Calculated properties

## monoclinic hafnium dioxide (#14), As incorporated on the Hf sublattice, total magnetic moment 1 μB for q = -4 and 0 μB for q = -5
DD-r2SCAN results
remark: it has rearranged away from the named sites; one charge is never the lowest (negative U); the host also self-traps holes; such values missed their lab check
Eem for hole capture at q = -5 (vertical, if radiative): 4.21 eV
vertical valence-band-to-defect transition energy, initial charge -4: 6.00 eV